In the lab, CaF2 (Fm-3m) shows a surface energy of 0.45 J/m² (298 K). DFT-PBEsol gives the (010) facet of CaF2 (calcium difluoride) (space group Pmc21, no. 26) (16.7 Å film) a surface energy of 0.8 J/m².
DFT (LDA) predicts that the (100) facet of beta-NaFeO2-type magnesium silicon nitride (8.0 Å film) (remark: doubtful: it includes the strain energy of another functional's geometry) has a surface energy of 2.1 J/m².
SevenNet-0 (machine-learned potential) predicts that the (001) facet of MoCrSi2 (space group P21, no. 4) (9.4 Å film) has a surface energy of 1.7 J/m².
DFT-PBEsol gives the (11-20) facet of In3As2Sb (space group P3m1, no. 156) (4.4 Å film) a surface energy of 0.4 J/m².